At the LAK on r²SCAN geometries level, an O atom (bonded to 3 Ga; 3.61 Å from the defect) at an O vacancy holding one H (charge +1; as H on metal; the missing O was bonded to 3 Ga; nearest metals Ga at 1.8 Å, Ga at 2.1 Å, Ga at 2.4 Å, Ga at 3.2 Å and Ga at 3.5 Å) in amorphous Ga2O3 (remark: such values missed their lab check; a learned potential made the glass) shows an oxygen-17 quadrupolar coupling C_Q of 5.95 MHz. At the HSE06 on r²SCAN geometries level, an O atom (bonded to 3 In and 1 Zn; 3.92 Å from the defect) at interstitial H (charge +1; as a hydroxyl; nearest metals In at 2.4 Å, Zn at 2.4 Å, In at 2.7 Å, Zn at 2.7 Å and In at 2.7 Å) in amorphous indium-zinc oxide (1:1 In:Zn) (remark: such values missed their lab check; a learned potential made the glass) shows an oxygen-17 quadrupolar coupling C_Q of 2.23 MHz. According to LAK on r²SCAN geometries, an O atom (bonded to 2 In and 2 Zn; 3.93 Å from the defect) at interstitial H (charge +1; as a hydroxyl; nearest metals Zn at 2.4 Å, Zn at 2.4 Å, Zn at 2.6 Å, In at 2.6 Å and In at 2.9 Å) in amorphous indium-zinc oxide (1:3 In:Zn) (remark: such values missed their lab check; a learned potential made the glass) has an oxygen-17 quadrupolar coupling C_Q of 2.14 MHz. At the r2SCAN level, an O atom (bonded to 2 Ga and 2 Zn; 2.88 Å from the defect) at interstitial H (charge -1; as H on metal; nearest metals Ga at 1.6 Å, Ga at 2.6 Å, Ga at 2.7 Å, Ga at 2.8 Å and Zn at 2.9 Å) in amorphous gallium-zinc oxide (5:1 Ga:Zn) (remark: such values missed their lab check; a learned potential made the glass; usually not the lowest form at this charge) shows an oxygen-17 quadrupolar coupling C_Q of -3.34 MHz and an EFG tensor asymmetry of 0.57. At the LAK on r²SCAN geometries level, an O atom (bonded to 1 In, 1 Ga and 1 Zn; 2.79 Å from the defect) at an O vacancy (charge +2; the missing O was bonded to 2 In and 1 Ga; nearest metals Ga at 2.0 Å, In at 2.4 Å, In at 2.4 Å, Zn at 3.1 Å and Ga at 3.3 Å) in a-InGaZnO (In:Ga:Zn = 2:1:2) (remark: such values missed their lab check; a learned potential made the glass) shows an oxygen-17 quadrupolar coupling C_Q of 4.93 MHz. According to r2SCAN, an O atom (bonded to 2 In and 1 Ga; 3.00 Å from the defect) at interstitial H (charge -1; as a hydroxyl; nearest metals In at 2.6 Å, Zn at 2.6 Å, In at 2.7 Å, Ga at 2.8 Å and Ga at 3.0 Å) in amorphous In-Ga-Zn oxide (In:Ga:Zn = 3:2:1) (remark: such values missed their lab check; a learned potential made the glass; it may ionize in a larger cell; metals trap two of the electrons, and in HSE06 such forms are almost never as stable as charge +1; the sign means little, as η is near 1) has an oxygen-17 quadrupolar coupling C_Q of 5.18 MHz and an EFG tensor asymmetry of 0.96. According to HSE06 on r²SCAN geometries, an O atom (bonded to 2 In and 1 Zn; to 2 In and 2 Zn without the defect; 1.69 Å from the defect) at an O vacancy (charge +2; the missing O was bonded to 2 In and 2 Zn; nearest metals Zn at 2.1 Å, In at 2.2 Å, In at 2.3 Å, Zn at 2.5 Å and Ga at 2.7 Å) in a-InGaZnO4 obtained at a quenching rate of 3 K ps⁻¹ (remark: such values missed their lab check; a learned potential made the glass; includes a lasting rearrangement of the glass) has an oxygen-17 quadrupolar coupling C_Q of 5.24 MHz. At the HSE06 on r²SCAN geometries level, an O atom (bonded to 1 In and 3 Zn at 2.01 to 2.13 Å) in amorphous indium-zinc oxide (1:5 In:Zn) (non-defective cell, melt-quench realization 4) (remark: such values missed their lab check; a learned potential made the glass) shows an oxygen-17 quadrupolar coupling C_Q of -3.74 MHz. At the r2SCAN level, an O atom (bonded to 1 Ga and 3 Zn; 3.37 Å from the defect) at an O vacancy with one H 2.9 Å away (charge -1; as H on metal; the missing O was bonded to 1 Ga and 3 Zn; the metals nearest to the vacant site are Zn at 1.7 Å, Ga at 1.7 Å, Zn at 1.7 Å, Zn at 2.6 Å and Zn at 2.9 Å) in a-InGaZnO (In:Ga:Zn = 1:3:6) (remark: such values missed their lab check; a learned potential made the glass; metals trap two of the electrons, and in HSE06 such forms are almost never as stable as charge +1) shows an oxygen-17 quadrupolar coupling C_Q of -2.70 MHz and an EFG tensor asymmetry of 0.59. At the r2SCAN level, an O atom (bonded to 2 Ga and 1 Zn at 1.86 to 1.89 Å) in a-InGaZnO (In:Ga:Zn = 1:4:1) (non-defective cell, melt-quench realization 5) (remark: such values missed their lab check; a learned potential made the glass) shows an oxygen-17 quadrupolar coupling C_Q of 4.96 MHz and an EFG tensor asymmetry of 0.80. At the LAK on r²SCAN geometries level, an O atom (bonded to 3 Ga; 2.96 Å from the defect) at an O vacancy (charge 0; the missing O was bonded to 1 In and 2 Ga; nearest metals Ga at 1.5 Å, In at 1.9 Å, Ga at 2.4 Å, In at 3.2 Å and Ga at 3.6 Å) in amorphous indium-gallium oxide (1:2 In:Ga) (remark: such values missed their lab check; a learned potential made the glass) shows an oxygen-17 quadrupolar coupling C_Q of 4.26 MHz. According to HSE06 on r²SCAN geometries, an O atom (bonded to 1 Ga and 2 Zn at 1.83 to 1.99 Å) in amorphous gallium-zinc oxide (1:1 Ga:Zn) (non-defective cell, melt-quench realization 6) (remark: such values missed their lab check; a learned potential made the glass; the sign means little, as η is near 1) has an oxygen-17 quadrupolar coupling C_Q of 4.17 MHz. According to HSE06 on r²SCAN geometries, an O atom (bonded to 4 In; 2.78 Å from the defect) at an O vacancy (charge 0; the missing O was bonded to 2 In and 2 Zn; nearest metals In at 1.5 Å, Zn at 1.9 Å, Zn at 2.4 Å, In at 2.5 Å and Zn at 2.9 Å) in amorphous indium-zinc oxide (1:2 In:Zn) (remark: such values missed their lab check; a learned potential made the glass; includes a lasting rearrangement of the glass) has an oxygen-17 quadrupolar coupling C_Q of 2.13 MHz. At the LAK on r²SCAN geometries level, an O atom (bonded to 4 In; 3.61 Å from the defect) at an O vacancy (charge 0; the missing O was bonded to 3 In and 1 Ga; nearest metals In at 1.7 Å, In at 2.0 Å, Ga at 2.4 Å, In at 2.7 Å and In at 3.6 Å) in amorphous In-Ga oxide (In:Ga = 3:1) (remark: such values missed their lab check; a learned potential made the glass) shows an oxygen-17 quadrupolar coupling C_Q of 1.04 MHz. According to r2SCAN, an O atom (bonded to 3 Ga; 3.86 Å from the defect) at interstitial H (charge -1; as H on metal; nearest metals Zn at 1.6 Å, Ga at 1.9 Å, Ga at 2.7 Å, Zn at 2.7 Å and Zn at 3.6 Å) in a-InGaZnO (In:Ga:Zn = 1:3:2) (remark: such values missed their lab check; a learned potential made the glass; usually not the lowest form at this charge) has an oxygen-17 quadrupolar coupling C_Q of 5.46 MHz and an EFG tensor asymmetry of 0.16. According to LAK on r²SCAN geometries, an O atom (bonded to 2 In and 1 Ga; 3.75 Å from the defect) at interstitial H (charge +1; as a hydroxyl; nearest metals Ga at 2.2 Å, Ga at 2.5 Å, In at 2.7 Å, In at 2.8 Å and Ga at 2.8 Å) in amorphous indium-gallium oxide (2:1 In:Ga) (remark: such values missed their lab check; a learned potential made the glass) has an oxygen-17 quadrupolar coupling C_Q of 4.82 MHz. According to r2SCAN, an O atom (bonded to 1 In and 3 Zn; to 4 Zn without the defect; 2.13 Å from the defect) at interstitial H (charge -1; as H on metal; nearest metals Zn at 1.5 Å, Zn at 1.8 Å, Zn at 1.9 Å, Zn at 2.9 Å and Zn at 3.4 Å) in a-InGaZnO (In:Ga:Zn = 2:1:3) (remark: such values missed their lab check; a learned potential made the glass; usually not the lowest form at this charge; includes a lasting rearrangement of the glass) has an oxygen-17 quadrupolar coupling C_Q of 2.32 MHz and an EFG tensor asymmetry of 0.87. According to LAK on r²SCAN geometries, an O atom (neighbours Ga at 1.87 Å (which has 4 O), Zn at 1.94 Å (4 O), In at 2.13 Å (5 O); 2.86 Å from the defect) at an O vacancy (charge +2; the missing O was bonded to 1 In and 2 Zn; nearest metals Zn at 1.9 Å, Zn at 2.2 Å, Zn at 2.6 Å, In at 3.0 Å and In at 3.4 Å) in a-InGaZnO (In:Ga:Zn = 1:1:4) (remark: such values missed their lab check; a learned potential made the glass) has an oxygen-17 quadrupolar coupling C_Q of 3.87 MHz and an EFG tensor asymmetry of 0.26. According to HSE06 on r²SCAN geometries, an O atom (bonded to 3 In and 1 Zn; 3.29 Å from the defect) at an O vacancy with one H 3.8 Å away (charge -1; as H on metal; the missing O was bonded to 3 In and 1 Zn; the metals nearest to the vacant site are Zn at 1.8 Å, In at 1.8 Å, In at 2.2 Å, Zn at 2.9 Å and In at 3.2 Å) in amorphous indium-zinc oxide (2:1 In:Zn) (remark: such values missed their lab check; a learned potential made the glass; it may ionize in a larger cell; metals trap two of the electrons, and in HSE06 such forms are almost never as stable as charge +1) has an oxygen-17 quadrupolar coupling C_Q of -1.19 MHz. According to LAK on r²SCAN geometries, an O atom (bonded to 1 Ga and 2 Zn; 3.00 Å from the defect) at an O vacancy holding one H (charge +1; as H on metal; the missing O was bonded to 1 Ga and 2 Zn; nearest metals Ga at 1.7 Å, Zn at 2.0 Å, Zn at 2.1 Å, Ga at 3.0 Å and Zn at 3.4 Å) in amorphous gallium-zinc oxide (1:2 Ga:Zn) (remark: such values missed their lab check; a learned potential made the glass) has an oxygen-17 quadrupolar coupling C_Q of 3.62 MHz. At the LAK on r²SCAN geometries level, an O atom (bonded to 4 In; 2.80 Å from the defect) at interstitial H (charge -1; as H on metal; nearest metals In at 1.8 Å, In at 2.2 Å, In at 2.8 Å, In at 3.0 Å and In at 3.3 Å) in amorphous indium-zinc oxide (5:1 In:Zn) (remark: such values missed their lab check; a learned potential made the glass; the structure isn't a minimum in HSE06; usually not the lowest form at this charge) shows an oxygen-17 quadrupolar coupling C_Q of -1.83 MHz. At the HSE06 on r²SCAN geometries level, an O atom (bonded to 3 Ga; 2.47 Å from the defect) at interstitial H (charge -1; as H on metal; nearest metals Ga at 1.6 Å, Zn at 1.8 Å, Ga at 2.9 Å, Ga at 3.2 Å and Zn at 3.2 Å) in amorphous Ga-Zn oxide (Ga:Zn = 2:1) (remark: such values missed their lab check; a learned potential made the glass; usually not the lowest form at this charge) shows an oxygen-17 quadrupolar coupling C_Q of -4.69 MHz. According to r2SCAN, an O atom (bonded to 1 Ga and 3 Zn at 1.95 to 2.11 Å) in amorphous gallium-zinc oxide (1:5 Ga:Zn) (non-defective cell, melt-quench realization 3) (remark: such values missed their lab check; a learned potential made the glass) has an oxygen-17 quadrupolar coupling C_Q of 2.01 MHz and an EFG tensor asymmetry of 0.64. According to LAK on r²SCAN geometries, an O atom (bonded to 1 In, 1 Ga and 1 Zn; 2.98 Å from the defect) at interstitial H (charge -1; as H on metal; nearest metals Ga at 1.6 Å, In at 2.2 Å, Zn at 2.6 Å, Zn at 2.7 Å and Ga at 3.6 Å) in a-InGaZnO (In:Ga:Zn = 1:1:2) (remark: such values missed their lab check; a learned potential made the glass; usually not the lowest form at this charge; includes a lasting rearrangement of the glass) has an oxygen-17 quadrupolar coupling C_Q of 5.38 MHz.